Computed values

Q: What does ωB97M-V//r2SCAN+rVV10 with a CCSD(T) cluster correction give for the etch step (*O)2SiF2 + HF(g) → (*O)SiF3 + *OH (HF breaking the Si-O back bond, with a neighbouring group of the surface as the proton's relay; once the site has reacted with 1 HF) on amorphous SiO2 with 4.1 OH per nm² (at a site where one Si atom starts bonded to F at 1.57, F at 1.57, O at 1.61, O at 1.61 Å, 1.45 nm² cell) (remark: r2SCAN+rVV10 missed its lab check on barriers; a higher saddle may lie on the way; one patch of a glass that a learned potential made; one site of one small amorphous model; the surface is metastable, as it has a lower form)?
A: The ΔE‡ relative to the adsorbed state is 1.93 eV, the energy of the transition state relative to the isolated reactants is 1.22 eV and the reverse barrier is 1.76 eV.

Task: estimate the r2SCAN+rVV10 result for the reaction Si-C + H2 → Si-H + H-C of one molecule with one Si-C bond in amorphous SiOCN with 11% H (modelled as Si40O40N18C10H14) (at one 1.84 Å bond picked as typical, with the attacked Si bonded to 1 O, 2 N and 1 C, and the leaving C to 2 H and 2 Si at angles of 106°, 113° and 114° to the bond, with the molecule beside it, before it reacts) (remark: the glass is a bond-switching model).
Answer: atoms-in-molecules (AIM) charge on the Si undergoing attack 3.07 e, q_Bader(leaving C) -1.52 e, atoms-in-molecules (AIM) net charge of the molecule's attacking hydrogen -0.01 e and net Bader charge on the transferring H 0.02 e

Task: estimate the LAK on r2SCAN geometries result for a Ga atom (bonded to 4 O at 1.81 to 1.86 Å) in amorphous InGaZnO4 of low density (5.24 g/cm³) (defect-free, quenched sample 7) (remark: such values missed their lab check; a learned potential made the glass).
Answer: NQCC C_Q for Ga-71 11.4 MHz

Task: estimate the r2SCAN on r2SCAN+rVV10 geometries result for a surface Mo atom (bonded to 10 Mo, and to 2 C and Ru of the adsorbate; 0.1 Å above the adsorbate-free surface's top heavy atom; one of 2 alike) beside intact adsorbed (2,4-dimethylpentadienyl)(ethylcyclopentadienyl)ruthenium on bare Mo(110) (coverage 0.89 per nm²) (remark: partly dissociated, with a bond stretched by over 18%).
Answer: ground-state Bader charge of Mo 0.39 e, Bader charge of Mo with the core hole (hole charge included) -0.09 e and difference between the highest and lowest initial-state Mo 3d5/2 shifts of like atoms 0.19 eV

Q: What does DD-PBE0 on HSE06 geometries give for a manganese interstitial defect in diamond cubic Si (charge +1, spin 2, about C3v symmetry, nucleus: Si with 4 Si at 2.35 to 2.43 Å and 1 Mn at 2.78 Å, 2.78 Å from the atom with the most spin, mean of 3 alike)?
A: The spin density integrated over the atom's Voronoi cell is 0.000 electrons.

Q: What does CCSD(T)//ωB97X-D3(BJ) give for electron attachment to an isolated NiF(OH) molecule with dissociation into neutral NiF and the OH⁻ anion (remark: not checked against measurements)?
A: The 0 K thermochemical threshold energy is 2.45 eV.

Task: estimate the HSE result for a Ga atom (bonded to 4 N at 1.93 to 1.95 Å; 2.4 Å from the defect's centre; 6.1 Å into the GaN from the interface at the Ga face (0001) of GaN) at interstitial H (charge +1; 5.4 Å into the GaN from the interface at the N face (000-1) of GaN) in a stack of pseudomorphic Al0.25Ga0.75N on GaN(0001) (remark: one small model of the interface; the alloy is an ordered stand-in).
Answer: q_IAO(Ga) in the ground state 0.87 e

Task: estimate the ωB97M-V//ωB97X-D3(BJ) result for F⁺ fragment ion production via e⁻ + RuF₂Cl → RuFCl + F⁺ + 2e⁻ in the gas phase (remark: not checked against measurements).
Answer: 0 K thermochemical threshold energy 20.79 eV

Task: estimate the r²SCAN result for F at a vacancy trap on the Ni sublattice of Ni₃Si (Pm3̄m, cubic) (F next to 1 Si and 2 Ni).
Answer: Bader charge on F -0.87 e and F Bader volume 8.8 Å^3

Task: estimate the PBE0-D3(BJ) result for the gas-phase reaction Re(CF3)(CO)5 → Re(CF3)(CO)4 + CO (remark: not checked against measurements).
Answer: enthalpy of bond dissociation at 298 K 178.1 kJ/mol and entropy of reaction at 298 K and 1 bar 144 J/(mol K)

Q: What does r²SCAN give for a Zn atom (bonded to 4 O; 3.81 Å from the defect) at interstitial H (charge -1; as a hydroxyl; nearest metals Zn at 2.4 Å, Zn at 2.4 Å, Zn at 2.6 Å, Zn at 2.6 Å and Zn at 2.7 Å) in gallium zinc oxide (amorphous, 1 Ga per 5 Zn) (remark: not checked against measurements; a learned potential made the glass; metals trap two of the electrons, and in HSE06 such forms are almost never as stable as charge +1; includes a lasting rearrangement of the glass; without the cell's charged background, about 0.2 eV higher per unit of positive charge; with the core hole its sign may differ)?
A: The initial-state Zn 1s core-level shift (CLS) from the mean Zn binding energy in the defect-free film is 0.33 eV and the Zn 1s binding energy shift in the initial-state approximation, relative to the same atom without the defect is -0.27 eV.

Q: What does ωB97M-V/SMD//B3LYP-D4 give for the second transition state in the aqueous cleavage of the Si-Si bond of Si(SiH3)2(OH)-SiH3 (a cluster model of silicon) by HO2⁻ (keeping its O-O bond) (3 further explicit waters, etchant at 1 mol/L, associative path; at this point: Si-Si breaks)?
A: The Si(central)–Si(leaving) Wiberg index is 0.06, the IAO-derived charge of the silicon center is 1.02 e and the net atomic charge of the leaving Si from IAO population analysis is -0.28 e.

Task: estimate the RPBE//rev-vdW-DF2 result for HCOOH* → COOH* + H* on Ru(0001) precovered with 9.8 CO/nm² (1.02 nm² cell) (remark: any barrier to entering the layer is left out).
Answer: TS energy vs. gas-phase reactant 1.24 eV

Q: What does r2SCAN-D4//PBE0-D3(BJ) give for the gas-phase reaction ZnMe(OtBu) → ZnMe(OH) + Me2C=CH2 (remark: not checked against measurements)?
A: The Δ‡H at 298 K (one step) is 230.5 kJ/mol.

Q: What does scalar-relativistic Hartree-Fock give for the isolated neutral P–Bi diatomic system (lowest electronic state found, head-on collision, by centre-of-mass energy) (remark: not checked against measurements)?
A: The distance of closest approach r0 at E = 300 eV is 0.856 Å, the distance of closest approach r0 at E = 1000 eV is 0.610 Å and the distance of closest approach r0 at E = 3000 eV is 0.4228 Å.

Task: estimate the optB88-vdW//rev-vdW-DF2 result for iridium (111) substrate carrying an adsorbed layer of atomic iodine (1.03 nm² cell).
Answer: integral formation energy per adsorbate at 1.0 nm⁻², referred to gaseous I2 -1.92 eV, integral formation energy per adsorbate at 1.9 nm⁻², referred to gaseous I2 -1.88 eV, integral formation energy per adsorbate at 2.9 nm⁻², referred to gaseous I2 -1.84 eV, integral formation energy per adsorbate at 3.9 nm⁻², referred to gaseous I2 -1.81 eV, integral formation energy per adsorbate at 4.8 nm⁻², referred to gaseous I2 -1.74 eV and integral formation energy per adsorbate at 5.8 nm⁻², referred to gaseous I2 -1.65 eV

Task: estimate the scalar-relativistic r2SCAN result for the isolated neutral Ru–Bi diatomic system (lowest electronic state found, spin-unrestricted).
Answer: difference between the numbers of majority- and minority-spin electrons at 1.5 Å 1, difference between the numbers of majority- and minority-spin electrons at 1.6 Å 1, difference between the numbers of majority- and minority-spin electrons at 1.8 Å 1 and difference between the numbers of majority- and minority-spin electrons at 2 Å 1

Task: estimate the r²SCAN result for an In atom (bonded to 5 O; 3.64 Å from the defect) at an O vacancy holding one H (charge -1; as H on metal; the missing O was bonded to 3 In and 1 Ga; nearest metals In at 2.1 Å, Ga at 2.2 Å, In at 2.5 Å, In at 2.7 Å and In at 3.7 Å) in amorphous In-Ga oxide (In:Ga = 3:1) (remark: such values missed their lab check, which had only other elements; a learned potential made the glass; it may ionize in a larger cell; metals trap two of the electrons, and in HSE06 such forms are almost never as stable as charge +1).
Answer: ¹¹⁵In nuclear quadrupole coupling constant (C_Q) 266 MHz and η (EFG) 0.28

Q: What does ωB97M-V//ωB97X-D3(BJ) give for the gas-phase reaction HfCl4 + Si(OOH)(OSiH3)3 → Hf(OOSi(OSiH3)3)Cl3 + HCl (second reactant: a molecular model of a hydroperoxide; surface modeled: silica) (remark: not checked against measurements; the new group bends back onto the metal, which a surface may not allow)?
A: The ΔHr(T = 298 K) is -37.7 kJ/mol, the ΔrG(100 °C, 1 bar) is -12.7 kJ/mol, the ΔrG(200 °C, 1 bar) is -6.6 kJ/mol, the ΔrG(300 °C, 1 bar) is -0.8 kJ/mol and the ΔrG(400 °C, 1 bar) is 4.8 kJ/mol.

Q: What does transition-state theory with Eckart tunneling on r2SCAN-D4//ωB97X-D3(BJ) give for the gas-phase oxidative addition Ru(tmm)(CO)2 + HI → RuH(tmm)I(CO)2 (tmm: trimethylenemethane) (remark: the same calculation in ωB97M-V missed its lab check on rates; in ωB97M-V at 300 °C it's limited by the product's own Gibbs energy, so only an upper bound; a species has a lower, rearranged form; needs a change of spin, so may be far slower; overstated, as the saddle lies below the reactants; may be far slower at low pressure; a species is a high-lying triplet, not what would really form)?
A: The log10 of the high-pressure-limit rate constant (cm³ molecule⁻¹ s⁻¹) for the singlet pathway at 100 °C is -14.4, the log10 of the high-pressure-limit rate constant (cm³ molecule⁻¹ s⁻¹) for the singlet pathway at 200 °C is -13.8, the log10 of the high-pressure-limit rate constant (cm³ molecule⁻¹ s⁻¹) for the singlet pathway at 300 °C is -13.4 and the log10 of the high-pressure-limit rate constant (cm³ molecule⁻¹ s⁻¹) for the singlet pathway at 400 °C is -13.1.

Q: What does HSE06 on r2SCAN geometries give for a Zn atom (bonded to 4 O; 3.59 Å from the defect) at an O vacancy (charge 0; the missing O was bonded to 1 In and 3 Zn; nearest metals In at 1.6 Å, Zn at 1.8 Å, Zn at 2.3 Å, Zn at 2.4 Å and Ga at 3.6 Å) in amorphous oxide with a metal composition of In:Ga:Zn = 1:1:2 (remark: such values missed their lab check; a learned potential made the glass)?
A: The zinc-67 quadrupolar coupling C_Q is -17.2 MHz.

Q: What does harmonic transition-state theory on rev-vdW-DF2 give for the reaction AlH(N(CH3)2)* → Al(N(CH3)2)* + H* on Al-terminated Al3Ta(110) (remark: this method missed its lab check on barriers)?
A: The log10 of the rate constant of the forward reaction in s⁻¹ at 200 °C is 4.6, the log10 of the rate constant of the forward reaction in s⁻¹ at 300 °C is 6.1 and the log10 of the rate constant of the forward reaction in s⁻¹ at 400 °C is 7.1.

Q: What does rev-vdW-DF2 give for clean C54-TiSi₂(001) with adsorbed TiI₄ (coverage 0.64 per nm², intact) (remark: not checked against measurements; partly dissociated, with a bond stretched by over 18%; the thin slab distorts; the surface is metastable, as it has a lower form)?
A: The adsorption energy (negative if bound) is -5.18 eV.

Q: What does optB88-vdW//rev-vdW-DF2 give for the reaction CpH* → (Cp)* + H* on Ni/Si-terminated NiSi(111) (remark: not checked against measurements)?
A: The reaction energy at infinite separation of the adsorbed species is -0.37 eV.

Task: estimate the rev-vdW-DF2 result for pseudomorphic Nb on Au(110) (remark: the same calculation in r2SCAN+rVV10 missed its lab check on wetting).
Answer: layer 1 addition energy per atom, relative to the equilibrium bulk metal (negative: wets) 1.07 eV, ΔE per atom for adding monolayer 2 from unstrained bulk metal 0.10 eV, ΔE per atom for adding monolayer 3 from unstrained bulk metal -0.09 eV, areal energy cost of depositing the first monolayer from the bulk metal (negative if favorable) 1.42 J m-2 and energy of the substrate-capped first monolayer relative to the uncapped overlayer, per film atom -1.15 eV

Task: estimate the rev-vdW-DF2//r2SCAN+rVV10 result for clean MgO(100) with adsorbed Cl₂ (coverage 0.71 per nm², intact) (remark: not checked against measurements).
Answer: adsorption energy (negative if bound) -0.69 eV

Q: What does CCSD(T)//ωB97X-D3(BJ) give for the gas-phase dissociation HfI(NMe2) → HfI + NMe2 (remark: not checked against measurements)?
A: The bond dissociation energy at 0 K is 4.25 eV.

Task: estimate the DFT-LDA result for wurtzite AlN co-doped with Mg (8.33% of cation sites) and Hf (8.33% of cation sites) ((0001) film at +2% biaxial strain, one quasi-random Al40Mg4Hf4N48 cell) (remark: not checked against measurements).
Answer: a 3.218 Å and lattice constant c 4.871 Å

Task: estimate the r2SCAN+rVV10//rev-vdW-DF2 result for C* on Al/Co-terminated CoAl(110) (remark: the same calculation in rev-vdW-DF2 missed its lab check; the slab's lower magnetic state isn't used).
Answer: formation energy with CH₄(g) and H₂(g) as reference states 1.72 eV

Task: estimate the scalar-relativistic MP2 result for the isolated neutral Kr–Pb diatomic system (lowest electronic state found, relative to the separate atoms) (remark: not checked against measurements; lacks spin-orbit coupling, which matters here).
Answer: interaction energy ΔE_int at 1.1 Å 177.3 eV, interaction energy ΔE_int at 1.2 Å 118.9 eV, interaction energy ΔE_int at 1.3 Å 81.24 eV, interaction energy ΔE_int at 1.4 Å 56.20 eV, interaction energy ΔE_int at 1.5 Å 39.17 eV and interaction energy ΔE_int at 1.6 Å 27.42 eV

Task: estimate the RPBE ΔSCF on r2SCAN+rVV10 geometries result for a C atom (bonded to 3 H and N; one of 8 alike) of intact adsorbed Sn(NMe2)4 on bare CoSi2(111), ending in a Si-Co-Si trilayer (coverage 0.91 per nm²) (remark: not checked against measurements; partly dissociated, with a bond stretched by over 18%; at best metastable, as a reacted form is lower).
Answer: C 1s core-level shift (CLS) from C bonded to 3 H and one N in the isolated Sn(NMe2)4 molecule, aligned to the vacuum level by adding the adsorbate-free slab's work function -0.49 eV

Task: estimate the transition-state theory on r2SCAN+rVV10 result for the reaction [C4H9S]* + MoCl5 → Cl* + [C4H9S]MoCl4 at a full inhibitor layer of butanethiol (bound by BuSH + OH* → C4H9S* + H2O; 4.1 per nm²), less one molecule per cell, on amorphous WO₃ surface bearing 4.1 OH groups per square nanometer, a model of the native oxide on W metal (1.46 nm² cell, gas at 10 Pa) (remark: not checked against measurements; from a constrained structure, not a true saddle; one patch of a glass that a learned potential made; with estimated vibrations).
Answer: Arrhenius activation energy of the surface reaction starting from the adsorbed state at 400 °C 1.45 eV, log10 of the frequency factor for reaction of the adsorbed molecule in s⁻¹ at 400 °C 13.2, lg(k/s⁻¹) for the reaction starting from the adsorbed state, 400 °C 2.4 and log10 of the probability of reaction per gas-surface collision at 400 °C -5.6